Computed values

We ran DFT (r2SCAN) on an As atom occupying an O lattice site (As_O) in orthorhombic lead(II) zirconate (4e site, 2 Zr + 2 Pb neighbors, mean distance 2.33 Å) (remark: this charge state isn't settled) and found that its local magnetic moment on the As atom in charge state +4, within its PAW sphere is 0.25 μ_B.

We ran r2SCAN with HSE06 band edges on an interstitial Ru atom (Ru_i) in bixbyite scandium sesquioxide (optimal growth conditions for doping, Ru at 0 eV on a chemical-potential scale where the pure element is 0) (remark: a lower state may be missing; an unsure finite-size correction; not checked against measurements) and found that its formation energy E_f of the defect with charge +3 for a Fermi level at the top of the valence band is -3.67 eV.

We ran transition-state theory with Eckart tunneling on ωB97M-V//ωB97X-D3(BJ) on the SiCl(CH2)(CH3)2 + OH abstraction channel of the gas-phase O + SiCl(CH3)3 reaction and found that its log10 of the high-pressure-limit rate constant (cm³ molecule⁻¹ s⁻¹) at 100 °C is -14.3, its log10 of the high-pressure-limit rate constant (cm³ molecule⁻¹ s⁻¹) at 200 °C is -13.8, its log10 of the high-pressure-limit rate constant (cm³ molecule⁻¹ s⁻¹) at 300 °C is -13.5 and its log10 of the high-pressure-limit rate constant (cm³ molecule⁻¹ s⁻¹) at 400 °C is -13.2.

We ran r2SCAN on HSE06 geometries on Os on Ti's site in tetragonal SrTiO3 (space group I4/mcm) (charge 0, spin 1, about C1 symmetry, nucleus: O with 1 Os at 1.94 Å, 1 Ti at 2.00 Å and 3 Sr at 2.68 to 2.78 Å, 1.94 Å from the atom with the most spin) (remark: some of the distortion may be the host's own; in a test radical the isotropic part was over 25% off the all-electron value) and found that its Fermi contact hyperfine coupling a_iso of ¹⁷O is -9.25 MHz and its ¹⁷O anisotropic hfi parameter (A∥ − a)/2 is 5.79 MHz.

When the reaction O-TaCl4* + AlEt3 → O-TaEtCl3* + AlEt2Cl (ligand swap with a co-reactant; following O-H* + TaCl5 → O-TaCl4* + HCl; the grafted Ta is bonded to one O and one OH of the surface) on hydroxylated (101) surface of α-cristobalite SiO2, 4.9 OH nm⁻², all single silanols (1.63 nm² slab cell) is calculated with RPBE//r2SCAN+rVV10 (remark: not checked against measurements), the adsorption energy before reaction (negative if bound) is 0.12 eV, the energy of reaction between isolated reactants and isolated products is -0.62 eV, the reaction energy at the most stable site found, from separated reactants to separated products is -0.44 eV, the energy of reaction from isolated reactants to adsorbed products, before any product desorbs is -0.46 eV and the energy cost of desorbing the gaseous product from the surface is -0.15 eV.

We ran harmonic transition-state theory on optB88-vdW//rev-vdW-DF2 on the reaction Ni(dmap)2* → Ni(CH3N(CH3)CH2C(CH3)O)(dmap)* + H* on Ni/Si-terminated NiSi(111) precovered with 3.9 CH3 per nm² (1.54 nm² cell, dmap: 1-dimethylamino-2-propoxide) (remark: the same calculation in rev-vdW-DF2 missed its lab check on clean surfaces' barriers; the barrier may be far too high, as the path may not begin at the reactant's lowest pose; the layer rearranges into a higher form than its reference, and a lower one may exist; may be too fast, as any rise to the separated fragments isn't counted) and found that its log10 γ (reaction probability per gas-phase collision with the surface, no blocking by the layer, 300 °C) is -6.0.

When Lu-doped polar orthorhombic ZrO2 (Pca2₁) with Lu on 6.25% of cation sites and charge-compensating vacancies on 1.56% of O sites (Zr30Lu2O63 SQS (one configuration), (111) film strained biaxially by -2%, collective polarization reversal, anions crossing the cation planes, Pbcm-mediated) is calculated with DFT (r2SCAN) (remark: not checked against measurements), the polarization reversal barrier is 135.5 meV per formula unit, the total energy change on polarization reversal with the dopant configuration frozen is 6.9 meV per formula unit and the half of the polarisation reversal 2P_s along the c-axis is 67.0 μC/cm².

When F solute at the fcc Ir Σ3 (111)[1-10] STGB (coherent twin) (number of solute atoms per unit GB area = 1.3 nm⁻²) is calculated with DFT (PBEsol) (remark: the same calculation in r2SCAN missed its lab check), the impurity segregation energy at its preferred segregation site, relative to its preferred site in bulk iridium (negative if bound) is -0.30 eV.

When gaseous Si(iBu)Cl2 (name: dichloro(isobutyl)silicon) is calculated with G0W0@ωB97X-D3(BJ)//ωB97X-D3(BJ) (remark: not checked against measurements), the vertical ionization energy from occupied level 1 (counted from the HOMO, degenerate levels as one) is 8.5 eV, the vertical ionization energy from occupied level 2 (counted from the HOMO, degenerate levels as one) is 11.2 eV, the vertical ionization energy from occupied level 3 (counted from the HOMO, degenerate levels as one) is 11.5 eV, the vertical ionization energy from occupied level 4 (counted from the HOMO, degenerate levels as one) is 11.8 eV, the vertical ionization energy from occupied level 5 (counted from the HOMO, degenerate levels as one) is 12.1 eV and the vertical ionization energy from occupied level 6 (counted from the HOMO, degenerate levels as one) is 12.2 eV.

When Sb at the Σ5 (310)[001] symmetric tilt grain boundary in bcc Mo (one solute atom per 0.78 nm²) is calculated with DFT (r2SCAN) (remark: not checked against measurements), the segregation energy to the free surface, referenced to a substitutional solute in bulk Mo, most favourable site on either fracture surface (negative favours segregation) is -3.44 eV.

When a 4-atom In cluster on bare InP(110) (lowest form found, unreacted with the surface) is calculated with HSE06+D3(BJ)//r2SCAN+rVV10 (remark: the same calculation in r2SCAN+rVV10 missed its lab check; the flat form isn't level), the binding energy per atom relative to isolated adatoms (positive = bound) is 0.32 eV, the E_bind per atom, free-atom reference (positive = stable) is 2.44 eV and the splitting energy into 2-atom + 2-atom adsorbed clusters is 0.78 eV.

We ran DFT (PBEsol) on Sc-doped polar orthorhombic (Pca2_1) ZrO2 with Sc on 6.25% of cation sites, compensating vacancies on 1.56% and uncompensated vacancies on 3.12% of the O sites (0 GPa, one Zr30Sc2O61 quasirandom supercell, spatially uniform +P to −P switching, cross-plane oxygen motion through Pbcm) (remark: the same calculation in r2SCAN+rVV10 missed its lab check; real films switch at far lower fields) and found that its forward-switching intrinsic Ec, from the steepest gradient of the energy–polarization path is 13.6 MV/cm and its intrinsic coercive field from the maximum slope of the switching path, backward is 13.2 MV/cm.

We ran DFT (r2SCAN) on interstitial Be at the threading screw (c-type) dislocation in AlN (space group P63mc) (Burgers vector [0001], line along [0001], lowest core structure found, one defect per 10.0 Å of line) and found that its shortest bond length of Be at the dislocation core in the 0 charge state is 1.58 Å, its Löwdin charge on Be at the dislocation core in charge state 0 is 1.60 e, its distance r from the core center, most stable site, charge state 0 is 1.1 Å and its Voronoi excess volume, before segregation, of its most favourable core site at charge 0 is 1.7 %.

We ran r2SCAN on HSE06 geometries on a N atom occupying an O lattice site adjacent to a Ti atom occupying an In lattice site (N_O–Ti_In) in cubic diindium trioxide (charge +1, spin 1/2, on the In site with 6 O at a mean 2.19 Å, about C1 symmetry, nucleus: In with 5 O at 2.09 to 2.20 Å and 1 N at 2.50 Å, 2.5 Å from the atom with the most spin) (remark: this charge is never the stable one) and found that its ¹¹⁵In nuclear quadrupole coupling constant is -98.9 MHz and its Voronoi atomic spin population ρ is 0.007 electrons.

We ran DFT (r2SCAN) on La on Re's site in Re (space group P63/mmc) (remark: not checked against measurements; may not be converged with the cell's size) and found that its heat of solution of La from bulk lanthanum is 4.09 eV.

We ran DFT (PBEsol) on the band of the bend of OH bonded to Ga and Hf (mixed with the rock of CH3 bonded to C; the higher in wavenumber of 2 such; one mode per cell) at the reacting site after the step O-H* + GaEt3 → O-GaEt2* + C2H6 on hydroxylated monoclinic HfO2(-111), with 2.3 terminal OH and 2.3 bridging OH per nm² (1.3 nm² cell) (remark: such values missed their lab check in r2SCAN+rVV10; the product may have lower forms) and found that its harmonic wavenumber is 916 cm-1.

We ran DFT (r2SCAN) on a Be atom occupying a Ga lattice site adjacent to a F atom occupying a N lattice site (Be_Ga–F_N) in wurtzite gallium mononitride (space group P63mc) (charge -1, C1 but nearly Cs symmetry, atom: the defect's Be, with 1 F and 3 N as neighbours) and found that its single-atom spring constant k_max along the stiffest direction with all other atoms clamped is 12.9 eV/Å², its on-site force constant along the intermediate principal axis (all other atoms fixed) is 12.2 eV/Å² and its on-site force constant along the softest direction (all other atoms fixed) is 9.52 eV/Å².

When an ordered monolayer of the phosphonic acid C10H6F17O3P (R-PO(OH)2 → RPO3H* + H*, R = 1H,1H,2H,2H-perfluorodecyl, H* on a surface anion) on unmodified MgO (100) surface (2-molecule cell, 3.79 molecules/nm²) is calculated with BEEF-vdW on rev-vdW-DF2 geometries (remark: this kind of calculation missed its lab check; such changes were mostly too negative; protons moved, so the layer isn't quite the equation's product; the molecules pull a cation off the surface, and may etch it), the ΔWF upon coating (vacuum-level offset, band bending not included) is 1.69 eV.

We ran rev-vdW-DF2 on the band of the antisymmetric C-H stretch of CH3 bonded to Si (2 modes per cell) at the reacting site after the step SiHMe3 → SiMe3* + H* on Ru(0001) with no preadsorbed species (lateral cell size 1.0 nm²) (remark: such values missed their lab check in r2SCAN+rVV10; the product may have lower forms) and found that its intensity-weighted centroid of the harmonic frequencies is 3005 cm-1.

When the reaction TiCp2* + H* → Ti(Cp)* + CpH* on Si-terminated C49-TiSi2(021) (axes a < c < b) is calculated with harmonic transition-state theory on r2SCAN+rVV10//rev-vdW-DF2 (remark: the same calculation in rev-vdW-DF2 missed its lab check on barriers; the saddle is only one stage's, and another may be higher; DFT didn't follow the whole path), the log10 of the backward rate constant in site⁻¹ s⁻¹ at 300 °C and unit coverages is -1.5.

When the gas-phase dissociative ionization e⁻ + RuH(iPr-amd)(CO)2 → RuH(iPr-amd)(CO)⁺ + CO + 2 e⁻ (iPr-amd: N,N'-diisopropylacetamidinato) is calculated with ωB97M-V//ωB97X-D3(BJ) (remark: not checked against measurements), the thermodynamic threshold energy at 0 K is 8.70 eV.

We ran r2SCAN+rVV10 on initially clean HfN(100) after adsorption of 9.8 F atoms per nm² (lateral cell area of 0.81 nm²) (remark: a rebuilt layer, which a real surface needn't reach; r2SCAN+rVV10's magnetism here may be an artefact) and found that its nbb,broken per simulation cell is 5.

When H atom transfer from adsorbed CH2NH to the Al-terminated NiAl(100) surface, leaving CHNH* is calculated with r2SCAN+rVV10//rev-vdW-DF2 (remark: not checked against measurements), the ΔE of reaction with adsorbates at infinite separation is -0.23 eV.

We ran DFT (r2SCAN) on an In atom (bonded to 5 O; 3.83 Å from the defect) at an O vacancy holding one H (charge +1; as H on metal; the missing O was bonded to 2 In and 2 Zn; nearest metals In at 1.9 Å, Zn at 2.0 Å, Zn at 2.4 Å, In at 2.6 Å and Ga at 3.5 Å) in amorphous In-Ga-Zn oxide (In:Ga:Zn = 5:1:3) (remark: not checked against measurements; a learned potential made the glass; without the cell's charged background, about 0.2 eV higher per unit of positive charge; with the core hole its sign may differ) and found that its initial-state contribution to the In 1s binding energy shift from the average over In atoms in the defect-free film is 0.31 eV and its initial-state indium 1s core-electron binding energy minus that of the same atom without the defect is 0.15 eV.